Computed values

In3Ga2Al2Sb7 in R3m
functional: BLYP
remark: doubtful: it includes the strain energy of another functional's geometry
enthalpy of formation: -0.2 eV per atom

Mg2Zn3S3Se2 in Cm, #8
functional: hybrid DFT (HSE06)
enthalpy of formation: -1.1 eV per atom